Calculated properties

LAK on r2SCAN geometries predicts that an O atom (bonded to 1 In and 3 Zn at 2.00 to 2.20 Å) in amorphous oxide of In and Zn in the atomic ratio 2:1 (defect-free, melt-quenched sample 2) (remark: such values missed their lab check; a learned potential made the glass) has a NQCC C_Q for ¹⁷O of -2.67 MHz.

LAK on r2SCAN geometries predicts that a Ga atom (bonded to 4 O at 1.84 to 1.93 Å) in amorphous oxide of In and Ga in the atomic ratio 3:1 (defect-free, melt-quenched sample 4) (remark: such values missed their lab check; a learned potential made the glass; the sign means little, as η is near 1) has a quadrupole interaction constant C_Q of the ⁷¹Ga nucleus of 13.6 MHz.